{"compound": "BaKSb", "space_group": "P31m, No. 157", "system": "neutral Va_Ba, 27-atom supercell, elemental reference states", "method": "MACE-MPA-0 (machine-learned potential)", "energy of formation [eV]": 1.80}
{"compound": "FeRu2HfC", "space_group": "P4/mmm, No. 123", "system": "neutral N_i, 30-atom supercell, elemental reference states", "method": "MACE-MPA-0 (machine-learned potential)", "energy of formation [eV]": 0.18}